{"formula": "AgCu2GaS4", "sg": "Pmn21", "case": "Zn substituting for Ga, 1 in 4", "xc": "r2SCAN", "density of electronic states g(E) within roughly 0.4 eV on either side of the Fermi level [states/eV per atom]": 0.670}
{"formula": "Ge3 Se3 Sn1 Te1", "sg": "R3m", "xc": "PBEsol", "lowest q = 0 optical phonon frequency ν_opt (minus sign if imaginary) [cm⁻¹]": 47.77}